According to LDA on r2SCAN+rVV10 geometries, an isolated slab with 6 metal-atom layers built from bulk ferroelectric Pca21 HfO2 in the (100) orientation (polar axis c, 2×1 cell, bare) (remark: not checked against measurements) has a specific surface energy (mean of both faces) of 1.91 J/m^2, a relative energy with the bulk monoclinic (P21/c) phase set to zero of 551.4 meV per cation, a bulk energy of the parent phase with respect to monoclinic P21/c bulk of 48.6 meV per cation and a vacuum-level difference ΔE_vac between the two sides (absolute value) of 0.00 eV.
At the optB88-vdW//rev-vdW-DF2 level, the decomposition of surface-bound SiH4 to surface-bound SiH3 and H on Mo(110) with 7.1 coadsorbed F atoms per nm² (1.12 nm² cell) (remark: the same calculation in rev-vdW-DF2 missed its lab check on clean surfaces' barriers; the layer rearranges into a higher form than its reference, and a lower one may exist; the clean surface's value is doubtful) shows a change in transition-state energy from the clean surface, with both energies relative to the gas of 0.74 eV.
At the HSE06 (partly with r2SCAN force constants) + T-matrix and Boltzmann transport level, Fe on C's site in 3C-SiC (F-43m) (neutral, Fe relaxed off the site, like an interstitial beside a vacancy, 1e20 defects/cm³) (remark: the same calculation in r2SCAN missed its lab check; from a small supercell, whose images affect the defect strongly) shows a mean phonon scattering rate at 2 THz due solely to defect-induced IFC changes of 0.50 ns⁻¹, a mean phonon scattering rate at 3 THz due solely to defect-induced IFC changes of 3.9 ns⁻¹, a mean phonon scattering rate at 4 THz due solely to defect-induced IFC changes of 33 ns⁻¹, a mean phonon scattering rate at 6 THz due solely to defect-induced IFC changes of 78 ns⁻¹, a mean phonon scattering rate at 8 THz due solely to defect-induced IFC changes of 130 ns⁻¹ and a mean phonon scattering rate at 12 THz due solely to defect-induced IFC changes of 130 ns⁻¹.
According to r2SCAN, brittle cleavage on a (111) plane containing an interstitial copper layer in cubic Si (Fd-3m, no. 227) (1.95 Cu per nm² or 1 per 4 primitive cells of the plane, neutral cell, cut between atomic planes 2.36 Å apart) (remark: not checked against measurements) has a change in rigid work of separation per Cu atom relative to the pure crystal of -0.89 eV, a σ_max of the rigid traction–separation curve of 20.2 GPa and a change in peak cohesive stress (σ_max − σ_max,pure)/σ_max,pure of -9.4 %.
According to CCSD(T)//ωB97X-D3(BJ), the gas-phase dissociative electron attachment e⁻ + Ge(OMe) → Ge⁻ + OCH3 (remark: not checked against measurements) has an Eth (thermochemical, 0 K) of 2.43 eV.
According to r2SCAN, the Al_Ni substitution at the CSL Σ9 (221)[1-10] symmetric tilt boundary in NiAl (CsCl structure) (substituting for Ni 2.8 Å from the boundary plane, one antisite atom per 0.74 nm²) (remark: not checked against measurements) has a segregation energy relative to a substitutional site in bulk NiAl (negative = favorable segregation) of -0.69 eV.
According to r2SCAN+rVV10, the etch step (*O)2SiF2 + NH3(g) → (*O)SiF2(NH2) + *OH (NH3 breaking the Si-O back bond) on α-quartz SiO2(0001) surface with 9.7 geminal OH groups per nm² (1.44 nm² cell) (remark: charges from the smooth valence density) has a transition-state Bader charge q of the reacting oxygen atom of -1.54 e, a transition-state Bader charge q of the reacting silicon atom of 3.24 e, a transition-state Bader charge q of the reacting nitrogen atom of -1.58 e and a transition-state Bader charge q of the reacting hydrogen atom of 0.55 e.
According to HSE06, interstitial Cr in tungstenite (WS2) (P6_3/mmc, no. 194) (remark: a lower state may be missing; a charge may not be stable; a further charge may be stable; this method missed its lab check) has a maximum stable charge state of 2 e.